DFT results

r²SCAN run on monoclinic ZrO2 (space group P21/c), Sb substituting for Zr, 1 in 16 finished: lattice constant a = 5.162 Å, lattice constant b = 5.222 Å, lattice constant c = 5.353 Å, mean distance from the doped site to its 7 nearest neighbours = 2.210 Å, change in volume per atom = 0.586 %
r²SCAN run on K2NaIrCl6 (space group I4/m) finished: lattice constant a = 6.976 Å, lattice constant c = 10.29 Å